Simulation summary

Crystal; Space group; System; Functional; Remark; Surface energy [J/m2]
Sc5O6; C2/m, no. 12; (11-1) surface plane; r2SCAN; -; 1.32
InY2; Pnma, no. 62; (201) surface plane; r2SCAN; -; 1.06
WRu3; P-6m2; (0001) surface; r2SCAN+rVV10; -; 2.85
InK3P2; Ibam, no. 72; (141) surface plane; r2SCAN; -; 0.33
ZnRh2B; Cmcm, no. 63; (010) surface plane; r2SCAN; -; 1.73
Cu4CdZnSn2S8; P-42m; (112) surface; r2SCAN; may be polar; 0.51
CdAg2Pm; Fm-3m, no. 225; (331) surface plane; r2SCAN; -; 1.02
AlRh6Ti5; Immm, no. 71; (100) surface plane; r2SCAN; -; 2.25